Simulation summary

Task: estimate the HSE result for the (110) surface of NaSrAs (F-43m) (7.6 Å film).
Answer: computed energy band gap 1.18 eV